Computed values

Sc4SnAsTe2 [P2/m] by HSE => bulk modulus 72 GPa
chalcopyrite AgInSe2 [I-42d] by r²SCAN => bulk modulus 51 GPa; vs experiment: bulk modulus 42 GPa (chalcopyrite)
Ti4AlN4 [I4/m] by GFN1-xTB (tight binding) => bulk modulus 201 GPa
LuOF [R-3m] by SevenNet-0 (machine-learned potential) => bulk modulus 142 GPa
Zr6CSn [R-3] by r²SCAN => bulk modulus 109 GPa
Li3BiO4 [I-42m] by GGA-PBEsol => bulk modulus 60 GPa
TlCuSe [P4/nmm] by r2SCAN+rVV10 => bulk modulus 36 GPa
BaLuCuCoO5 [P4mm] by MACE-MPA-0 (machine-learned potential) => bulk modulus 104 GPa
Zr4Se3S [C2] by GGA-PBEsol => bulk modulus 138 GPa
Ca3Ag3As2Sb [P-62m] by MACE-MPA-0 (machine-learned potential) => bulk modulus 57 GPa
Ti3C [Pnma] by PET-OMat-S (machine-learned potential) => bulk modulus 140 GPa
Rb5AuO2Se [P4/mmm] by GGA-PBEsol => bulk modulus 24 GPa
MoMnAs [P-43m] by GGA-PBEsol => bulk modulus 195 GPa
PbSi3 [P-4m2] by GGA-PBEsol => bulk modulus 67 GPa
FePt8 [I4/mmm] by SevenNet-l3i5 (machine-learned potential) => bulk modulus 292 GPa
CaAgPb2 [P4/nmm] by GGA-PBEsol => bulk modulus 47 GPa
GaPbIO6 [P312] by GGA-PBEsol => bulk modulus 103 GPa
2H-NbSe2 [P6_3/mmc] by vdW-DF3-opt2 (remark: doubtful: a label or description may not fit the structure that was computed) => bulk modulus 47 GPa; vs experiment: bulk modulus 41 GPa
MgCdHg2Te4 [R3m] by r²SCAN => bulk modulus 40 GPa
WMo3 [Fm-3m], at 5 GPa by r²SCAN => bulk modulus 306 GPa
NbPt2 [Fd-3m] by vdW-DF => bulk modulus 216 GPa
Pb4CdS5 [I4/mmm] by MACE-MPA-0 (machine-learned potential) => bulk modulus 40 GPa
FeNi6Sb [P4/mmm] by PET-OMat-S (machine-learned potential) => bulk modulus 177 GPa
TiNbGaC [P-6m2] by r²SCAN => bulk modulus 173 GPa
GaSeS [P-1] by HSE06+D3 (remark: doubtful) => bulk modulus 18 GPa
BaAg2 [P6/mmm] by r²SCAN => bulk modulus 37 GPa
TiPtPb [F-43m] by GGA-PBEsol => bulk modulus 137 GPa
Sn [Fm-3m] by GFN1-xTB (tight binding) => bulk modulus 185 GPa; vs experiment: Sn (I41/amd): bulk modulus 52 GPa
Zr6CuP2 [P-62m] by GGA-PBEsol => bulk modulus 137 GPa
Sc4GaC2Bi [P-6m2] by PET-OMat-S (machine-learned potential) => bulk modulus 87 GPa
LaYScAlO6 [R3] by MACE-MPA-0+D3(BJ) (machine-learned potential) => bulk modulus 168 GPa
Ta5CoSi2 [P-4m2] by PET-OMat-S (machine-learned potential) => bulk modulus 192 GPa